DFT (r2SCAN) predicts that an O atom (bonded to 3 In and 1 Zn; 2.81 Å from the defect) at an O vacancy holding one H (charge +1; as H on metal; the missing O was bonded to 2 In and 1 Zn; nearest metals In at 2.0 Å, In at 2.1 Å, Zn at 2.2 Å, Zn at 3.1 Å and Ga at 3.2 Å) in underdense amorphous InGaZnO4 of density 5.24 g/cm³ (remark: not checked against measurements; a learned potential made the glass; without the cell's charged background, about 0.2 eV higher per unit of positive charge; with the core hole its sign may differ) has an O 1s binding energy shift in the initial-state approximation, relative to the O mean in the pristine film of -0.27 eV and a defect-induced initial-state shift in the O 1s binding energy of the same atom of 0.03 eV.
scalar-relativistic ωB97M-V predicts that a two-atom system of uncharged Be and Tc in free space (lowest-energy state found, with respect to the isolated atoms) (remark: not checked against measurements) has an E_int at R = 0.1 Å of 11639.3 eV, an E_int at R = 0.125 Å of 8010.6 eV, an E_int at R = 0.15 Å of 5790.5 eV, an E_int at R = 0.2 Å of 3389.5 eV, an E_int at R = 0.25 Å of 2202.0 eV and an E_int at R = 0.3 Å of 1492.3 eV.
HSE06 on r2SCAN+rVV10 geometries gives a Pbcn HfO2 (100) slab in vacuum (4 cation layers) (Miller indices referred to a 4.9 × 5.7 × 5.2 Å cell, clean surface) (remark: not checked against measurements) a surface energy σ (mean of both faces) of 1.94 J m-2, an E − E(bulk monoclinic P21/c) of 963.9 meV per cation, an E_rel of the parent crystal (reference: bulk monoclinic P21/c) of 65.5 meV per cation and an absolute value of the vacuum-level discontinuity across the film of 0.00 eV.
r2SCAN+rVV10 gives the reaction [C2H3O2]* + Ru(C6H6)(chd) → [C2H3O2]Ru(C6H6)* + chd (Ru(C6H6)(chd) = (benzene)(1,3-cyclohexadiene)ruthenium) at a full inhibitor layer of acetic acid (bound by AcOH + OH* → C2H3O2* + H2O; 0.7 per nm²) on methylated amorphous SiO2 (a model of SiOCH), with 2.8 Si-CH3 and 1.4 OH per nm² (1.45 nm² cell) (remark: not checked against measurements; from a constrained structure, not a true saddle; one patch of a glass that a learned potential made; the products lie above the transition state; the slab may have a lower form) an apparent barrier (transition state vs. separated reactants) of 2.57 eV.
DFT (r2SCAN) predicts that O at the coincidence interface of Ru(0001) with bcc Ta(110) (most stable interstitial site, one solute atom per 0.76 nm², matched at 6:5 surface cells, rotated by 19.5°, Ta strained by 0.2% and -1.8%) (remark: not checked against measurements; an idealized interface, with no sites tried inside the Ta) has an E_seg relative to an interstitial site in bulk Ru (negative if bound) of -4.77 eV.
transition-state theory on optB88-vdW//r2SCAN+rVV10 gives the reaction O-H* + Ru(PhEt)(Et-chd) → O-Ru(Et-chd)(PhEt·H)* (Ru(PhEt)(Et-chd) = (1-ethyl-1,4-cyclohexadiene)(ethylbenzene)ruthenium) on m-ZrO2(-111) hydroxylated with 4.5 bridging OH nm⁻² (surface cell area 1.33 nm², p = 10 Pa) (remark: r2SCAN+rVV10 missed its lab check on sticking probabilities; a higher saddle may lie on the way; a lower path may exist; the product can fall back, so it assumes a further step that takes 1 s; with estimated vibrations) a base-10 logarithm of the per-site net rate in s⁻¹ at 150 °C, assuming no competing reactions of -14.9, a base-10 logarithm of the per-site net rate in s⁻¹ at 250 °C, assuming no competing reactions of -15.0, a base-10 logarithm of the per-site net rate in s⁻¹ at 350 °C, assuming no competing reactions of -15.1 and a base-10 logarithm of the per-site net rate in s⁻¹ at 450 °C, assuming no competing reactions of -15.1.
DFT (r2SCAN) predicts that crystalline silicon (Fd-3m) with 3.9×10²⁰ cm⁻³ of boron impurities occupying 0.781% of the lattice sites (neutral dopants arranged periodically, fixed undoped r2SCAN cell, without spin-orbit interaction) (remark: the same calculation in HSE06 missed its lab check) has a calculated shift in band-gap energy when the undoped host is given as many holes, balanced by a uniform negative background charge of 0.008 eV, an optical effective mass of the undoped host with the same number of holes in a jellium background of 0.344 m0 and an unscreened plasma energy of the undoped host at the same hole concentration with a jellium background of 1.25 eV.
HSE06 on r2SCAN geometries gives an H atom (of a hydroxyl; nearest O at 0.976 and 1.86 Å; its O has Ga at 1.83 Å (which has 4 O), Ga at 2.16 Å (4 O)) at an O vacancy holding two H (charge +2; as one H on metal and a hydroxyl; the missing O was bonded to 3 Ga; nearest metals Ga at 2.0 Å, Ga at 2.2 Å, Ga at 2.6 Å, Ga at 3.2 Å and Ga at 3.4 Å) in amorphous indium gallium oxide with an atomic In:Ga ratio of 1:5 (remark: such values missed their lab check, which had only other elements; a learned potential made the glass) a C_Q(²H) of 0.257 MHz and an EFG tensor asymmetry of 0.09.
ωB97X-D3(BJ) predicts that the TiCl4 + SiH2I2 → TiCl3I + SiH2ClI ligand-exchange transition state in the gas phase (via the spin-singlet route) has a length of the developing silicon–chlorine bond of 2.28 Å and a BO_Mayer(Si–Cl) of the forming bond of 0.70.
r2SCAN+rVV10 predicts that the reaction Ru(tmm)(CO)3 → Ru(tmm)(CO)2* + CO (Ru(tmm)(CO)3 = tricarbonyl(trimethylenemethane)ruthenium) at a full inhibitor layer of (dimethylamino)trimethylsilane (bound by SiMe3(NMe2) + H* → SiC3H9* + C2H7N; 3.4 per nm²), less one molecule per cell, on amorphous TiO2 with 4.1 OH per nm² (1.46 nm² cell) (remark: one patch of a glass that a learned potential made) has a Bader atomic charge of the O atom taking part in the reaction, at the transition state of -1.18 e, a Bader atomic charge of the Ru atom taking part in the reaction, at the transition state of 0.88 e and a Bader atomic charge of the C atom taking part in the reaction, at the transition state of 1.08 e.
PBEsol on r2SCAN geometries gives interstitial Ag in amorphous Na2Si2O5 (for q = 0, averaged over cells with only the lowest-energy site of each counted) (remark: not checked against measurements; a learned potential made the glass) a solution energy relative to bulk Ag of 2.71 eV and a formation energy with μ_Ag set to the energy of an isolated Ag atom of -0.38 eV.
RPBE on rescaled rev-vdW-DF2 geometries predicts that F in place of one Si atom 5.0 Å below the Si/Ti-terminated TiSi(210) surface (axes b < c < a, F relaxes off the site) (remark: the same calculation in rev-vdW-DF2 missed its lab check on pure metals) has a substitutional formation energy E_f (μ_F from gaseous HF minus 1/2 H2, μ_Si from bulk solid Si) of 1.78 eV.
harmonic transition-state theory on optB88-vdW//rev-vdW-DF2 predicts that the reaction Ru(C6H6)(chd)* → Ru(cyclo[CCHCHCHCHCH])(chd)* + H* on Ru(0001) precovered with 7.5 H per nm² (1.59 nm² cell, chd: 1,3-cyclohexadiene) (remark: the same calculation in rev-vdW-DF2 missed its lab check on clean surfaces' barriers; any barrier to entering the layer is left out; may be too fast, as any rise to the separated fragments isn't counted) has a log10 γ (reaction probability per gas-phase collision with the surface, no blocking by the layer, 300 °C) of 0.0.
RPBE gives Si at the Rh(111)/β-Si3N4(0001) coincidence interface (A = 1.56 nm² per solute, coincidence lattice of 25:3 surface meshes, azimuthal rotation 30°, Si3N4 strained by 2% and 2%) (remark: the same calculation in r2SCAN missed its lab check; an idealized interface, with no sites tried inside the Si3N4) an effect of solute on work of separation, per solute atom, Rice-Wang (positive = cohesion-enhancing, negative = embrittling), Rh-side fracture surface carrying the solute of 0.30 eV.
transition-state theory on r2SCAN+rVV10 predicts that the reaction N-H* + Ru(dmpd)2 → N-Ru(dmpd)* + Hdmpd (Ru(dmpd)2 = bis(2,4-dimethylpentadienyl)ruthenium) on (0001) surface of β-Si3N4 with 6.0 OH and 6.0 NH groups per square nanometre (surface cell area 1.50 nm², p = 10 Pa) (remark: this method missed its lab check on sticking probabilities; a higher saddle may lie on the way; the slab has a lower form; with estimated vibrations) has a log10 of the frequency factor for reaction of the adsorbed molecule in s⁻¹ at 250 °C of 12.9 and a log10 of the first-order rate constant for reaction of the adsorbed species, in s⁻¹, at 250 °C of -9.4.
r2SCAN on r2SCAN+rVV10 geometries gives intact adsorbed 3-hexyne on clean W(110) surface (surface coverage 0.88 nm⁻²) a WF after adsorption of 4.00 eV.
harmonic transition-state theory on rev-vdW-DF2 gives the reaction MoOI2* → MoOI* + I* on Mo(111) (remark: this method missed its lab check on barriers) a log10 of the reverse reaction rate per site in s⁻¹ at unit coverages and 300 °C of 9.5.
r2SCAN+rVV10 predicts that a neutral P atom on Ge's site in H-covered Ge(001)-2×1 (1.28 nm² cell) has a bond-averaged d(P–host) for P in the surface atomic layer of 2.40 Å, an avg. P-host bond length (P in atomic layer 2) of 2.40 Å, a mean length of the P atom's bonds to the host (in the third atomic layer (between the dimer rows)) of 2.45 Å, a mean length of the P atom's bonds to the host (in the third atomic layer (under a dimer row)) of 2.38 Å, a mean length of the P atom's bonds to the host (in the fourth atomic layer (between the dimer rows)) of 2.45 Å and a mean length of the P atom's bonds to the host (in the fourth atomic layer (under a dimer row)) of 2.40 Å.
CCSD(T)//ωB97X-D3(BJ) gives the gas-phase dissociative ionization e⁻ + SiMe(NHMe) → Si(NHMe) + CH3⁺ + 2 e⁻ (remark: not checked against measurements) an Eth (thermochemical, 0 K) of 12.90 eV.
PW6B95-D3(BJ)//ωB97X-D3(BJ) predicts that the gas-phase addition of SiH4 to OsO4 to form OsH(O)3(SiH3O) (remark: not checked against measurements; a species has a lower, rearranged form) has an enthalpy of reaction at 298 K of -10.2 kJ/mol.
rev-vdW-DF2 gives the reaction Al(CH3)* → Al* + CH3* on Al/Sc-terminated Al3Sc(111) (remark: this method puts whole depositions too far uphill) a ΔE_rxn (species adsorbed separately) of 0.27 eV.
r2SCAN+rVV10 predicts that a perovskite superlattice with SrTiO3 and LaAlO3 layered parallel to the (111) plane (2 and 2 cation planes in turn, stress-free, space group R3, pseudocubic axes a ≤ b ≤ c) (remark: not checked against measurements; functionals give different space groups; omits the quantum motion that keeps real SrTiO3 non-polar) has a mean polar displacement Δ_Ti along a of 0.032 Å, a mean Ti polar displacement along the b axis of 0.032 Å and an average polar displacement of Ti along c of 0.032 Å.
rev-vdW-DF2 with HSE06 band edges predicts that Bi on La's site in cubic La2O3 in Ia-3 (on the 8a site with 6 O neighbours at a mean 2.45 Å, with the pure elements as reservoirs) (remark: not checked against measurements) has an E_form (EF at midgap) of 5.70 eV and a thermodynamically stable charge state at EF = E_VBM + Eg/2 of 0.00 e.
r2SCAN ΔSCF on r2SCAN+rVV10 geometries gives an O atom (bonded to O and Si of the surface) of reacted atomic O (turned into HO2 (with OH from the slab, on Si)) on 4H-SiC(0001) with a monolayer of OH (one on each top Si site) (surface coverage 1.02 nm⁻²) (remark: not checked against measurements; an idealized termination; other products may be lower) an initial-state term of ΔEB(O 1s) relative to O attached to 2 H in H2O gas of 1.31 eV.
hybrid DFT (HSE06) predicts that zinc- and zirconium-codoped wurtzite AlN, with 25% and 25% of cation sites occupied, respectively (σ = 0, monodomain, single SQS configuration, Al24Zn12Zr12N48) (remark: the same calculation in r2SCAN+rVV10 missed its lab check) has a piezoelectric tensor component d33 of 24.5 pm/V, a piezoelectric tensor component d31 of -8.5 pm/V, a piezoelectric tensor component d15 of -3.1 pm/V and an effective piezoelectric coefficient d33,f of a clamped film along c of 13.92 pm/V.
rev-vdW-DF2 gives subsurface interstitial N under the Ir(100) surface (1.7 N atoms/nm², most stable site up to 2.15 Å deep) (remark: this method missed its lab check on pure metals; the real surface reconstructs, unlike this one) an energy change on absorbing one nitrogen atom from NH3 gas, leaving 3/2 H2 in the gas phase (negative if energy is released) of 2.89 eV and an energy relative to the adsorbed state N* of 2.23 eV.
DFT (PBEsol) predicts that wurtzite AlN with Ca on 8.33% of the cation sites and Hf on 8.33% of the cation sites ((0001) film at +1% biaxial strain, one quasi-random Al40Ca4Hf4N48 cell) (remark: the same calculation in r2SCAN+rVV10 missed its lab check) has an electromechanical coupling coefficient k_t² of 14.5 %.
DFT (r2SCAN) predicts that Mo_In in bixbyite indium oxide (minimum-energy configuration at every charge state) (remark: the supercell may bias an open shell's anisotropy; not checked against measurements) has a lowest principal value of the elastic dipole tensor for q = +2, EF = E_VBM (positive = expansive) of -3.1 eV, an intermediate principal value of the force dipole tensor (elastic dipole, positive for dilation of the crystal) in the +2 charge state, EF at the valence band top of -2.8 eV and a largest principal value of the elastic dipole tensor in charge state +2 with the Fermi level at the VBM (positive for lattice expansion) of -0.1 eV.
PBE0-D3(BJ)//ωB97X-D3(BJ) predicts that the gas-phase dissociative ionization e⁻ + GeMe3(vinyl) → GeMe2(vinyl)⁺ + CH3 + 2 e⁻ (remark: not checked against measurements) has an Eth (thermochemical, 0 K) of 9.48 eV.
one-shot HSE06 on r2SCAN+rVV10 orbitals and geometries gives a slab model of the tetragonal Hf0.5Zr0.5O2 (100) surface (P42/nmc, free-standing, 8 cation layers) (indices for lattice parameters 3.6, 3.6 and 5.2 Å, cation planes alternately Hf and Zr, ε_biaxial = -1.5%, pristine surfaces) (remark: not checked against measurements) an energy of the bulk counterpart under the same strain above the strain-free bulk P21/c phase of 140.1 meV per cation.
r2SCAN+rVV10 predicts that CO adsorbate on a hydroxylated α-Al2O3(0001) surface with a bridging OH coverage of 15.3 per nm² (adsorbed as the whole molecule, 0.73 per square nanometre) has a deformation energy of the surface of 0.00 eV, a ΔE_def of the adsorbate of 0.00 eV, an adsorbate-slab interaction energy, excluding deformation energies of -0.23 eV, a nonlocal vdW term of the adsorption energy of -0.10 eV, a ΔE_ZPE on adsorption of 0.03 eV and a highest adsorbate harmonic frequency of 2173 cm-1.
CCSD(T)//ωB97X-D3(BJ) predicts that gaseous Mn(CO)2 (name: dicarbonylmanganese) (remark: not checked against measurements; a ground state's spin is unsure; spin-contaminated) has a VDE (anion) of 0.66 eV.